r2SCAN+rVV10 predicts that the band of the Si-O stretch of OH bonded to Si (mixed with the symmetric N-C stretch of CH3 bonded to N; the higher in wavenumber of 2 such; 2 modes per cell) at the reacting site after the step O-H* + Mo(NMe2)4 → O-Mo(NMe2)3* + HNMe2 on α-cristobalite SiO2(101) with 4.9 single silanols per nm² (1.6 nm² cell) (remark: the product may have lower forms) has an average length of the stretching bonds of 1.615 angstrom, a bond-projected interatomic force constant in Cartesian coordinates of 27.1 eV/Å² and a portion of the band attributable to the stated motion of 42 %.